crystal, space group, system, method, remark, result
added Sn atom in a-SiOCN (11% H), -, "charge state q = 0, arithmetic mean over cells", r²SCAN, the glass is a bond-switching model, Bader charge on the tin (Sn) atom at the migration transition state 1.04 e; total magnetisation at the diffusion saddle point 0.0 μB; first-neighbor distance of Sn at the saddle point for migration 1.82 Å; elastic strain energy of the glass network at the migration transition state 4.98 eV
tetragonal Ti2CN, "I4_1/amd, tetragonal", "migration of the tin interstitial, chemically ordered alloy", r²SCAN, -, "Q_B(Sn, TS) from Bader charge analysis 1.23 e; μ(Sn) at the transition state 0 μB; relaxation volume ΔV_rel at the transition state 32.5 Å3; d_min(Sn-N) at the TS 1.95 Å; d_min(Sn-C) at the TS 1.98 Å; d_min(Sn-Ti) at the TS 2.31 Å"
Sn-for-Ta substitution in amorphous Ta39Al14N47, -, mean of the per-site values, r²SCAN, a learned potential made the glass, "Bader charge of Sn 0.27 e; Bader volume of Sn 21.1 Å3; magnetic moment on Sn 0 μB; d_min(Sn–X), X = any neighbouring atom 2.36 Å"
"hydroxylated wurtzite ZnO(0001), with 5.6 bridging OH per nm²", -, "Sn atom (in C3H9Sn; bonded to 3 C, and to O of the surface) of the adsorbed product of the step O-H* + SnMe4 → O-SnMe3* + CH4, coverage 0.92 per nm²", r²SCAN on r²SCAN+rVV10 geometries, the slab has an unscreened polarization field; the product may have lower forms, ground-state partial charge on Sn from Bader analysis 1.75 e; Bader charge of Sn with the core hole (hole charge included) 1.90 e; gain in QTAIM electron population of the adsorbate due to the core hole (exaggerates the charge transfer) 0.26
CuAu-I ordered InGaAs2, P-4m2, "C on As's site next to Sn on In's site, In and Ga in alternate (001) planes (the real alloy is mostly random), charge 0, atom: Sn with 1 C at 2.21 Å and 3 As at 2.65 to 2.67 Å, part of the defect", r²SCAN, -, ground-state q_Bader(Sn) 0.99 e